DFT results

PBE+D3(BJ) predicts that PtPbS4 (P-3m1, no. 164) has a c33 of 34.15 GPa, a c44 of 8.82 GPa and a VRH Poisson's ratio of 0.310.

HSE06@PBE gives ordered AlP0.25As0.75 (Pmm2, no. 25) (+1% biaxial strain in the (001) plane) a calculated electronic band gap of 2.0 eV.

PBE+D3 predicts that ordered In0.25Al0.75P0.5Sb0.5 (Pm, no. 6) has a V/N of 26 Å³/atom.

GGA-PBEsol predicts that Cu3CdO4 (Pm, no. 6) (+2.4% biaxial strain in the (001) plane) has a V/N of 12 Å³/atom.

LDA gives CrPCl (P-6m2, no. 187) (at 4 GPa) a net magnetization of 0.7 μ_B/atom.

GGA-PBEsol predicts that MgGeN2 (I-42d) has a reciprocal of the direction-averaged inverse hole effective mass of 0.535 mₑ, a Voigt–Reuss–Hill shear modulus of 79.41 GPa, a Young's modulus (Voigt–Reuss–Hill average) of 203.9 GPa, an energy relative to the Pna21 phase of 24.09 meV/atom and a VRH Poisson's ratio of 0.284.

r²SCAN gives ordered KTa0.5Nb0.5O3 (Fm-3m, no. 225) a volumetric mass density of 5.828 g/cc and a unit cell dimension a of 7.993 angstrom.

revTPSS predicts that TiWIr2O8 (Pm, no. 6) has a mean density of states in a window of roughly ±0.4 eV centred on EF of 0.366 states/eV per atom.

PW91 gives a sheet of Cu2WS2Se2 (-0.8% biaxial strain in its plane) an average electron effective mass of 1.13 mₑ.

GGA-PBE predicts that Hf2LaKO6 (Amm2, no. 38) has a calculated smallest direct gap of 3.883 eV.

GGA-PBEsol predicts that Y2Se2HI (Pmm2, no. 25) (-3% biaxial strain in the (010) plane) has a ΔE vs. the undeformed cell of 14.60 meV/atom and an average in-plane stress (tensile positive) of -3.511 GPa.

PET-OMat-S (machine-learned potential) gives strontium aluminum tantalate (P4/mmm, no. 123) (-0.75% biaxial strain in the (110) plane) a V/N of 12 Å³/atom.

GGA-PBE predicts that ordered InSb0.25As0.75 (P-43m, no. 215) (remark: doubtful) has a Voigt–Reuss–Hill shear modulus of 17.69 GPa, a Young's modulus (Voigt–Reuss–Hill average) of 46.91 GPa, a c11 of 61.66 GPa, a c12 of 36.57 GPa, a c44 of 22.27 GPa and a VRH Poisson's ratio of 0.326.

MACE-MPA-0 (machine-learned potential) gives Ni9FeMn2 (Cmmm, no. 65) (+2% biaxial strain in the (001) plane) a ΔE vs. the undeformed cell of 7.459 meV/atom and an average in-plane stress (tensile positive) of 4.983 GPa.

GGA-PBEsol predicts that Al5Mg3 (P2/m, no. 10) has a V/N of 18 Å³/atom.

r²SCAN predicts that BiCd3SbAs2 (P-6m2, no. 187) has a mean density of states in a window of roughly ±0.2 eV centred on EF of 0.187 states/eV per atom.

HSE06@PBE predicts that ordered Rb0.5Li0.5F (C2/c, no. 15) (-1% uniaxial strain along [100]) has a calculated smallest direct gap of 8.680 eV.

GGA-PBE gives NiCoSi2 (Pmm2, no. 25) (+4.5% shear strain between [001] and [010]) a net magnetization of 0.1 μ_B/atom.

SevenNet-l3i5 (machine-learned potential) predicts that NiRuW4 (R-3m, no. 166) (remark: doubtful: it relaxed to a cell whose proportions differ from the given one's by over 8%) has a c11 of 326.7 GPa, a c12 of 296.4 GPa, a c13 of 286.7 GPa, a c33 of 381.4 GPa and a c44 of -4.60 GPa.

PBE+U predicts that ZnV8Li3O16 (P-4m2, no. 115) has a unit cell dimension a of 5.906 angstrom and a unit-cell parameter c of 8.640 angstrom.

LDA predicts that ordered In0.75Al0.25N (P3m1, no. 156) has a calculated electronic band gap of 0.3 eV.

PET-OMAD-S+D3(BJ) (machine-learned potential) gives ordered In0.5Ga1.5O3 (Cm, no. 8) (+1.5% biaxial strain in the (001) plane, other dimensions held) a ΔE vs. the undeformed cell of 5.522 meV/atom and an average in-plane stress (tensile positive) of 5.041 GPa.

PET-OMAD-S (machine-learned potential) predicts that Al2InP2As (Imm2, no. 44) has a Voigt–Reuss–Hill shear modulus of 35.14 GPa, a Young's modulus (Voigt–Reuss–Hill average) of 90.54 GPa, a VRH Poisson's ratio of 0.288, a Vickers hardness HV from an empirical formula of 5.306 GPa, a vL (polycrystal) of 5.633 km s⁻¹ and a transverse sound velocity vt of the polycrystalline aggregate of 3.072 km s⁻¹.

PET-OMAD-S (machine-learned potential) predicts that Sr2AlSbO6 (Fm-3m) has a V/N of 12 Å³/atom.